TlAsTe<sub>2</sub> (space group R-3m) by hybrid DFT (HSE06) -> band gap by HSE06 0.43 eV; vs measured: TlAsTe2 (amorphous): optical gap 0.62 eV (300 K)
CrLi<sub>3</sub>F<sub>6</sub> (space group P-31c) by hybrid DFT (HSE06) -> band gap by HSE06 6.07 eV
RhSCl (space group P3m1) by hybrid DFT (HSE06) -> band gap by HSE06 2.40 eV
FeMgO<sub>3</sub> (space group R3) by hybrid DFT (HSE06) -> band gap by HSE06 1.82 eV
Zn$_2$TcO$_4$ (space group Imm2, #44) by hybrid DFT (HSE06) -> band gap by HSE06 2.83 eV
MnCs<sub>2</sub>I<sub>6</sub> (space group Fm-3m) by hybrid DFT (HSE06) -> band gap by HSE06 0.00 eV
Sr2TiReO6 (space group I4/m) by hybrid DFT (HSE06) -> band gap by HSE06 0.85 eV
FeO<sub>3</sub>H<sub>2</sub> (space group P1) by hybrid DFT (HSE06) -> band gap by HSE06 1.82 eV
TiVO4 (space group Imm2) by hybrid DFT (HSE06) -> band gap by HSE06 1.20 eV
Mn<sub>3</sub>Cu<sub>2</sub>O<sub>8</sub> (space group C2/m) by hybrid DFT (HSE06) -> band gap by HSE06 2.46 eV
CrOF<sub>2</sub> (space group C2/c) by hybrid DFT (HSE06) -> band gap by HSE06 0.54 eV
Ra2Cu3O4Br2 (space group I4/mmm) by hybrid DFT (HSE06) -> band gap by HSE06 1.79 eV